compound & system & theory & remark & result \\
\hline
bare Ti(0001) & surface Ti atom (bonded to H and 9 Ti, and to Si of the adsorbate; 0.1 Å above the adsorbate-free surface's top heavy atom) beside the adsorbed product of the step SiH4 → SiH3* + H*, coverage 0.84 per nm² & r2SCAN ΔSCF on r2SCAN+rVV10 geometries & its lab check passed, but had no case like this; the product may have lower forms & Ti 2p3/2 core-level binding energy (CLBE, Fermi-level reference, aligned to one measured peak) 453.59 eV; Ti 2p3/2 CLS relative to the substrate component -0.14 eV; Ti 2p3/2 initial-state shift vs. the substrate line -0.04 eV; ΔBE_final(Ti 2p3/2) vs. substrate peak -0.10 eV \\
bare TiN(100) & surface Ti atom (bonded to H and 5 N; 0.1 Å above the adsorbate-free surface's top heavy atom; one of 2 alike) beside the adsorbed product of the step H2 → H* + H* (H2 dissociates at a bond to H), coverage 0.86 per nm² & r2SCAN ΔSCF on r2SCAN+rVV10 geometries & its lab check passed, but had no case like this; its calibration, in a metal, may not carry over; the product may have lower forms & Ti 2p3/2 core-level binding energy (CLBE, Fermi-level reference, aligned to one measured peak) 455.01 eV \\
bare rutile TiO2(110) & surface Ti atom (bonded to 5 O, and to N of the adsorbate; 1.0 Å below the adsorbate-free surface's top heavy atom) beside the adsorbed product of the step NH3 → NH2* + H* (NH3 dissociates at a bond to H), coverage 0.87 per nm² & PBEsol ΔSCF on r2SCAN+rVV10 geometries & its calibration, in a metal, may not carry over; the product may have lower forms; less sure, as electrons probably drifted into a level that the hole pulls down; less sure for a transition metal in a compound & binding energy E$_{b}$ of the titanium 2p3/2 level with respect to the vacuum level of the surface without adsorbates (calibrated to one measured line) 463.40 eV \\
monoclinic HfO2(001) between Ti3AlC(001) electrodes & Ti atom (bonded to 1 O at 2.03 Å, 1 H at 2.06 Å, 1 C at 2.13 Å and 3 Al at 2.71 to 3.05 Å; bonded to the added H; in the electrode's outer plane) at interstitial H (1.8 Å into the monoclinic HfO2(001) from the electrode's outer plane) in a stack & PBEsol ΔSCF on r2SCAN geometries & atoms' shifts narrowly missed their lab check; one small model of the interface; the stack's own moments are left out & Ti 2p3/2 XPS peak position in binding energy (E$_{F}$ = 0, calibrated to one measured peak) 454.94 eV; shift in the titanium 2p binding energy from its average in the interior of the electrode in the structure without the defect 0.36 eV; initial-state term of the Ti 2p XPS chemical shift, measured from the mean peak position within the electrode of the model without the defect 0.49 eV; total minus initial-state Ti 2p core-level shift, both measured from the mean line inside the electrode in the defect-free model -0.13 eV \\
pristine CoSi$_{2}$(111) terminated by a complete Si–Co–Si triple layer & Ti atom (in I3Ti; bonded to 3 I, and to 4 Si and 3 Co of the surface) of reacted TiI4 (split into I3Ti (on Co and Si) and I (on Co and Si)), at a coverage of 0.91/nm² & RPBE ΔSCF on r2SCAN+rVV10 geometries & its lab check passed, but had no case like this; its calibration, in a metal, may not carry over; other products may be lower; less sure for a transition metal in a compound & Ti 2p3/2 core-level binding energy (CLBE, Fermi-level reference, aligned to one measured peak) 454.24 eV \\
hydroxylated monoclinic HfO$_{2}$ ($\bar{1}$11) facet with 2.3 terminal OH and 2.3 μ-OH groups per nm² & Ti atom (in C6H14O2Ti; bonded to 2 O, and to 3 O of the surface) of the adsorbed product of the step O-H* + O-Ti(OiPr)3* → (O)2Ti(OiPr)2* + iPrOH (earlier: Ti(OiPr)4 binds at O-H and loses OiPr as iPrOH), at a coverage of 0.76/nm² & PBEsol ΔSCF on r2SCAN+rVV10 geometries & its lab check passed, but had no case like this; its calibration, in a metal, may not carry over; the product may have lower forms; less sure for a transition metal in a compound & binding energy E$_{b}$ of the titanium 2p3/2 level with respect to the vacuum level of the surface without adsorbates (calibrated to one measured line) 461.82 eV \\
O-enriched TiN(001)/monoclinic ZrO$_{2}$(010)/TiN(001) heterostructure (O excess of 5.5 nm⁻²) & Ti atom (bonded to 5 N at 1.93 to 2.16 Å and 1 F at 2.45 Å; bonded to the added F; 2.2 Å into the electrode from the electrode's outer plane) at interstitial F (2.4 Å into the electrode from the electrode's outer plane) in a stack & PBEsol ΔSCF on r2SCAN geometries & atoms' shifts narrowly missed their lab check; one small model of the interface; includes a wider rearrangement of the stack; atoms move off their sites & Ti 2p3/2 XPS peak position in binding energy (E$_{F}$ = 0, calibrated to one measured peak) 455.48 eV; shift in the titanium 2p binding energy from its average in the interior of the electrode in the structure without the defect -0.01 eV; initial-state term of the Ti 2p XPS chemical shift, measured from the mean peak position within the electrode of the model without the defect -0.07 eV; total minus initial-state Ti 2p core-level shift, both measured from the mean line inside the electrode in the defect-free model 0.06 eV \\
clean C54 TiSi$_{2}$(001) surface & surface Ti atom (bonded to 8 Si, and to Br of the adsorbate; 0.1 Å above the adsorbate-free surface's top heavy atom; one of 2 alike) beside reacted Br2 (split into 2 × Br (on Ti)), at a coverage of 0.64/nm² & r2SCAN ΔSCF on r2SCAN+rVV10 geometries & its lab check passed, but had no case like this; the thin slab distorts; the surface is metastable, as it has a lower form; its calibration, in a metal, may not carry over; other products may be lower & Ti 2p3/2 core-level binding energy (CLBE, Fermi-level reference, aligned to one measured peak) 454.24 eV \\
bare Al(111) & Ti atom (bonded to 4 N, and to 2 Al of the surface) of intact adsorbed Ti(NMe2)4, coverage 0.91 per nm² & RPBE ΔSCF on r2SCAN+rVV10 geometries & its lab check passed, but had no case like this; partly dissociated, with a bond stretched by over 18%; its calibration, in a metal, may not carry over; less sure for a transition metal in a compound & Ti 2p3/2 core-level binding energy (CLBE, Fermi-level reference, aligned to one measured peak) 455.12 eV \\
orthorhombic-phase Hf$_{0.5}$Zr$_{0.5}$O$_{2}$ with TiN(111) top and bottom electrodes and 5.6 O atoms added per nm² & Ti atom (bonded to 3 N at 2.00 to 2.09 Å, 1 F at 2.12 Å and 1 O at 2.19 Å; bonded to the added F; in the electrode's outer plane that the polarization points away from) at interstitial F (2.1 Å into the orthorhombic Hf0.5Zr0.5O2 from the electrode's outer plane that the polarization points away from) in a stack & r2SCAN ΔSCF & atoms' shifts narrowly missed their lab check; one small model of the interface; the oxide has a head-to-head domain wall & Ti 2p3/2 XPS peak position in binding energy (E$_{F}$ = 0, calibrated to one measured peak) 454.99 eV; shift in the titanium 2p binding energy from its average in the interior of the electrode in the structure without the defect -0.16 eV \\